MgAl2O4 spinel in Fd-3m, interstitial Cl
functional: r²SCAN with HSE06 band edges
remark: a lower state may be missing; not converged with the cell's size; the guest may have taken a host atom's site; such peaks were too low in GaN
photoluminescence peak energy for radiative recombination of a valence-band hole with the defect in charge state -1: 2.28 eV